Computed values

When Mg3PdPt2 (space group Cmmm) is calculated with r2SCAN, the real relative permittivity (n² − k²) at 633 nm is -10 and the imaginary permittivity ε″ at 633 nm is 14.